Calculations on a polar o-phase (Pca21) Hf0.5Zr0.5O2 (011) film with 8 layers of metal ions and vacuum on both sides (3 OH⁻ attached to the positive polar surface and 3 H⁺ to the negative one per 75 Å², 1×2 in-plane supercell, polar c axis, Hf planes alternating with Zr planes) with r²SCAN+rVV10 (remark: not checked against measurements; it may have no barrier to the lower form; only metastable) yield a mean nearest-neighbor cation–anion distance in cation layer 7 from the polarization's positive face of 2.134 angstrom and a mean nearest-neighbor cation–anion distance in cation layer 8 from the polarization's positive face of 2.072 angstrom.